DFT results

Formula  Case  Functional  Remark  Result
interstitial F in a stack of amorphous Al2O3 between Ru(0001) electrodes  3.5 Å inside the electrode from interface 2, 10.5×10¹³ per cm²  LAK  one site in one model; not checked against measurements  formation energy at the metal gate Fermi level, chemical potential from F₂ molecules 2.41 eV
H-for-O substitution in a monoclinic HfO₂(010) stack with TiN(001) electrodes on both sides and 7.5 extra O per nm²  10.0 Å from the electrode's outer plane at interface 1, in the monoclinic HfO2, at a site bonded to 3 Hf, 9.4×10¹³ per cm²  HSE06  one site in one model; not checked against measurements  defect formation energy for electrons exchanged with the electrode Fermi level, with respect to H₂ and O₂ molecules 4.57 eV
V_O defect in the Mo(110)–m-HfO₂(010)–Mo(110) sandwich  6.6 Å from the electrode's outer plane at interface 2, in the monoclinic HfO2, at a site bonded to 4 Hf, 9.4×10¹³ per cm²  HSE06  one site in one model; only metastable here; not checked against measurements  formation energy at the metal gate Fermi level, chemical potential from O₂ molecules 6.43 eV; energy to transfer this site's O into an inner interstitial site of the electrode (negative if energetically favourable) 5.95 eV; interface segregation energy of O from this site, nearer interface (negative if favourable) 1.71 eV
oxygen vacancy defect in an amorphous SiO₂ capacitor with top and bottom TaN(001) electrodes and 4.0 more oxygen atoms per nm²  5.8 Å from the electrode's outer plane at interface 2, in the amorphous SiO2, at a site bonded to 2 Si, 8.0×10¹³ per cm²  r2SCAN  one site in one model; not checked against measurements  formation energy at the metal gate Fermi level, chemical potential from O₂ molecules 5.05 eV; energy to transfer this site's O into an inner interstitial site of the electrode (negative if energetically favourable) 3.64 eV; energy to transfer this site's O onto an already vacant N site of the electrode (negative if energetically favourable) 3.53 eV; interface segregation energy of O from this site, nearer interface (negative if favourable) 1.31 eV